DFT results

DFT (r2SCAN) predicts that Mg3RuZn8 [P3m1, #156] has a closest Zn–Zn contact distance of 2.44 Å, a shortest Mg–Zn bond length of 2.77 Å and a shortest Ru–Zn bond length of 2.78 Å.

r2SCAN+U gives LiVMoO4Cl [P21/m, #11] a shortest Mo–O bond length of 1.75 Å, a shortest V–O bond length of 2.02 Å, a shortest Li–O bond length of 2.07 Å and a shortest V–Cl bond length of 2.50 Å.

DFT (r2SCAN) predicts that Pd2Sn [Pnma, #62] has a shortest Pd–Sn bond length of 2.67 Å.

DFT (r2SCAN) predicts that InAlS2 [I4/mcm, #140] has a shortest Al–S bond length of 2.26 Å and a closest In–In contact distance of 2.92 Å.